First-principles data

Calculations on Zr2SSe2Te in Cm (-1.5% uniaxial strain along [010], other dimensions held) with r2SCAN+D3(BJ) yield a lowest zone-center optical phonon frequency (negative if imaginary) of 65.53 cm^-1.

With r2SCAN+SOC, we obtain for N4Ti3 in #166 a ΔHf of -1.49 eV/atom.

Calculations on Sn5Ge4C3 in Cm with r2SCAN yield a density of 6.086 g/cm^3, a nearest-neighbor distance averaged over all atoms of 2.158 Å, a lattice parameter a of 17.80 Å, a b of 3.239 Å, a c-axis lattice parameter of 9.680 Å and a conventional unit-cell parameter β of 115.9 deg.

With MACE-MPA-0 (machine-learned potential), we obtain for Ca2O6RuSc in #225 (remark: not the ground state) a cell volume per atom of 12.7 Å³/atom.